wurtzite AlN [P63mc], Zr on Al's site next to a vacancy of Al, charge -1, spin 1/2, about C1 symmetry, nucleus: Al with 4 N at 1.87 to 1.89 Å, 1.87 Å from the atom with the most spin
functional: r2SCAN on HSE06 geometries
remark: the sign means little, as η is near 1
²⁷Al CQ: -3.24 MHz

θ-Al₂O₃ [C2/m, No. 12], fluorine–fluorine complex (F_O–F_O), charge +1, spin 1/2, on the O site with 3 Al at a mean 1.83 Å and the O site with 3 Al at a mean 1.79 Å, about C1 symmetry, nucleus: Al with 2 O at 1.76 to 1.77 Å and 2 F at 1.85 to 1.90 Å, with the most spin
functional: PBEsol on HSE06 geometries
remark: this charge is never the stable one
²⁷Al CQ: 17.0 MHz
Voronoi spin population of the atom: 0.304 electrons

cubic Y₂O₃, aluminum–hafnium complex (Al_Y–Hf_Y), charge 0, spin 1/2, on the Y site with 6 O at a mean 2.28 Å and the Y site with 6 O at a mean 2.28 Å, about C1 symmetry, nucleus: Al with 4 O at 1.81 to 1.88 Å, part of the defect, 3.37 Å from the atom with the most spin
functional: PBEsol on HSE06 geometries
²⁷Al CQ: 13.6 MHz
Voronoi spin population of the atom: 0.005 electrons

4H-SiC, aluminum–chlorine complex (Al_Si–Cl_C), 4H polytype, charge -1, spin 1/2, on the hexagonal site of C and the quasi-cubic site of Si, about C1 symmetry, nucleus: Al with 3 C at 1.92 to 1.93 Å and 1 Cl at 2.25 Å, part of the defect, 3.8 Å from the atom with the most spin
functional: DD-PBE0 on HSE06 geometries
²⁷Al CQ: 24.9 MHz
Voronoi spin population of the atom: 0.000 electrons

α-quartz GeO2 [P3121], Al on Ge's site next to N on O's site, charge +1, spin 1/2, about C1 symmetry, nucleus: Al with 3 O at 1.68 to 1.89 Å and 1 N at 1.94 Å, part of the defect, 1.94 Å from the atom with the most spin
functional: r2SCAN on HSE06 geometries
²⁷Al CQ: -18.0 MHz
Voronoi spin population of the atom: -0.002 electrons

zircon-type ZrSiO₄, aluminum–hydrogen complex (Al_Si–Hᵢ), charge +1, spin 1/2, about C1 symmetry, nucleus: Al with 4 O at 1.68 to 1.81 Å, part of the defect, 1.81 Å from the atom with the most spin
functional: r2SCAN on HSE06 geometries
²⁷Al CQ: -17.6 MHz
Voronoi spin population of the atom: -0.005 electrons

beta-Ga2O3 [C2/m], Al on Ga's site next to Fe on Ga's site, charge 0, spin 5/2, on the Ga site with 6 O at a mean 2.00 Å and the Ga site with 6 O at a mean 2.00 Å, about C1 symmetry, nucleus: Al with 6 O at 1.89 to 2.00 Å, part of the defect, 3.03 Å from the atom with the most spin
functional: PBEsol on HSE06 geometries
²⁷Al CQ: 2.18 MHz
Voronoi spin population of the atom: 0.004 electrons

ordered Hf₀.₅Zr₀.₅O₂ [Pc, No. 7], aluminum–carbon complex (Al_Zr–C_O), polar orthorhombic phase, Hf and Zr in alternate (001) planes, charge 0, spin 1/2, on the O site with 1 Hf and 2 Zr at a mean 2.11 Å, about C1 symmetry, nucleus: Al with 3 O at 1.77 to 1.85 Å and 1 C at 1.94 Å, part of the defect, 1.94 Å from the atom with the most spin
functional: DD-PBE0 on HSE06 geometries
²⁷Al CQ: -18.9 MHz
Voronoi spin population of the atom: 0.013 electrons

cubic diamond (C), aluminum–oxygen complex (Al_C–O_C), charge -2, spin 1/2, about C1 symmetry, nucleus: Al with 1 O at 1.64 Å and 4 C at 1.81 to 2.21 Å, part of the defect, 2.5 Å from the atom with the most spin
functional: r2SCAN on HSE06 geometries
²⁷Al CQ: -14.2 MHz
Voronoi spin population of the atom: 0.006 electrons